{"compound": "ScTi2Pd8", "space_group": "C2/m", "method": "r2SCAN", "interband ε2 at 3 eV": 21, "interband ε2 at 5 eV": 7.4}
{"compound": "BiIrTe", "space_group": "P21/c", "method": "r²SCAN+rVV10", "interband ε2 at 0.5 eV": 0.68, "interband ε2 at 0.75 eV": 1.3, "interband ε2 at 1 eV": 4.5, "interband ε2 at 1.25 eV": 10, "interband ε2 at 1.5 eV": 19, "interband ε2 at 2 eV": 22}
{"compound": "Ge2La2Si", "space_group": "C2/m", "method": "r2SCAN", "interband ε2 at 0.5 eV": 47, "interband ε2 at 0.75 eV": 36, "interband ε2 at 1 eV": 29, "interband ε2 at 1.25 eV": 25, "interband ε2 at 1.5 eV": 25, "interband ε2 at 2 eV": 18}
{"compound": "RuTaZr2", "space_group": "Imm2", "method": "r2SCAN", "interband ε2 at 0.5 eV": 68, "interband ε2 at 0.75 eV": 32, "interband ε2 at 1 eV": 34, "interband ε2 at 1.25 eV": 42, "interband ε2 at 1.5 eV": 36, "interband ε2 at 2 eV": 30}
{"compound": "AuBa2NNi", "space_group": "P4/mmm", "method": "r2SCAN", "interband ε2 at 3 eV": 5.5, "interband ε2 at 5 eV": 6.0}
{"compound": "AuFePt2", "space_group": "R-3m", "method": "r2SCAN", "interband ε2 at 3 eV": 12, "interband ε2 at 5 eV": 5.9}
{"compound": "Co4MnZn2", "space_group": "Cmmm", "method": "r2SCAN", "interband ε2 at 0.5 eV": 70, "interband ε2 at 0.75 eV": 41, "interband ε2 at 1 eV": 31, "interband ε2 at 1.25 eV": 26, "interband ε2 at 1.5 eV": 22, "interband ε2 at 2 eV": 20}
{"compound": "LaYAu2", "space_group": "P4/mmm", "method": "r2SCAN", "interband ε2 at 0.5 eV": 41, "interband ε2 at 0.75 eV": 36, "interband ε2 at 1 eV": 29, "interband ε2 at 1.25 eV": 21, "interband ε2 at 1.5 eV": 13, "interband ε2 at 2 eV": 13}
{"compound": "Al2Au2Ba", "space_group": "I4/mmm", "method": "r2SCAN", "interband ε2 at 3 eV": 9.6, "interband ε2 at 5 eV": 5.1}
{"compound": "TaTe4Ti", "space_group": "P2/m", "method": "r²SCAN+rVV10", "interband ε2 at 3 eV": 7.3, "interband ε2 at 5 eV": 8.7}
{"compound": "Pd8Si2Te", "space_group": "C2/m", "method": "r2SCAN", "interband ε2 at 3 eV": 11, "interband ε2 at 5 eV": 5.8}
{"compound": "TaBe3", "space_group": "R-3m", "method": "r2SCAN", "interband ε2 at 3 eV": 17, "interband ε2 at 5 eV": 9.2}